According to DFT (PBE), MgZn4S5 (space group R3m) (ε_biax = +1.5% in the (0001) plane) has an ε_⊥ (normal to the (0001) plane) of -0.902 %.